First-principles data

According to HSE06 on r²SCAN geometries, a Zn atom (neighbours O at 1.97, 2.00, 2.02, 2.08 and 2.27 Å; nearest metal Ga at 2.77 Å; 2.77 Å from the defect) at interstitial H (charge 0; as H on metal; nearest metals Zn at 1.8 Å, Zn at 1.8 Å, Zn at 2.8 Å, Ga at 3.1 Å and Ga at 3.1 Å) in underdense amorphous InGaZnO4 of density 5.53 g/cm³ (remark: a learned potential made the glass; the structure isn't a minimum in HSE06; this form is never the stable one in HSE06) has a s-like net spin within the atom's PAW radius of -0.002 electrons, a spin-up minus spin-down p occupancy of the atom's PAW sphere of -0.002 electrons and a d spin density integrated over the atom's PAW sphere of 0.001 electrons.